Calculated properties

an N DB with two Al back bonds and one Ga back bond near the SiO2/Al0.25Ga0.75N interfaces on the polar faces (0.8 Å into the Al0.25Ga0.75N from interface 2, the N face, (000-1), of Al0.25Ga0.75N against SiO2, total charge 0, reaction: N-H + H′2 → N-H′ + HH′) was studied in HISS (remark: one path at one site in one model; not checked against measurements), where its forward activation energy equals 1.76 eV, its E_a,rev equals 1.76 eV and its reaction energy ΔE_r (E_FS − E_IS) equals 0.00 eV.

a near-interface Ge dangling bond with three O back-bonds at GeO2/Ge(110) (2.0 Å into the amorphous GeO2 from interface 2, total charge 0, reaction: Ge• + H2 → Ge-H + H) was studied in HSE (remark: one path at one site in one model; not checked against measurements), where its forward activation energy equals 1.17 eV, its E_a,rev equals 0.06 eV and its reaction energy ΔE_r (E_FS − E_IS) equals 1.11 eV.

an O vacancy close to the o-Hf0.5Zr0.5O2(100)/a-SiO2 heterointerface (1.8 Å into the amorphous SiO2 from interface 1, total charge 0, reaction: Si-Si + HF → Si-F + H-Si) was studied in RPBE (remark: one path at one site in one model; an end point may not be fully relaxed; may include a change elsewhere in the stack; not checked against measurements), where its forward activation energy equals 1.73 eV.

OSi2≡Si• centre near the SiO2 interface on Si(001) (model 3) (0.7 Å into the Si from interface 2, total charge 0, reaction: Si-H + HF → Si-F + H2) was studied in r²SCAN (remark: one path at one site in one model; an end point may not be fully relaxed; not checked against measurements), where its forward activation energy equals 1.22 eV.

Within LC-ωPBE, a near-interface Ge dangling bond with three Ge back-bonds at Al2O3/Ge(001) (0.6 Å into the Ge from interface 2, the lower (001) face of Ge against Al2O3, total charge 0, reaction: among the atoms of Ge• + HCl, a step that breaks O-Al, Al-Cl, O-H and Al-Cl and forms Ge-Cl, Ge-H and Al-O) (remark: one path at one site in one model; a more direct path may be much lower; not checked against measurements) is found to have a forward activation energy of 2.83 eV and an E_a,rev of 0.74 eV.

a regular Si-Si bond near the SiO2/relaxed Si0.5Ge0.5(001) interface (0.7 Å into the Si0.5Ge0.5 from interface 2, total charge 0, reaction: Si-Si + H2 → Si-H + H-Si) was studied in r2SCAN+rVV10 (remark: one path at one site in one model; not checked against measurements), where its forward activation energy equals 1.98 eV, its E_a,rev equals 1.07 eV and its reaction energy ΔE_r (E_FS − E_IS) equals 0.91 eV.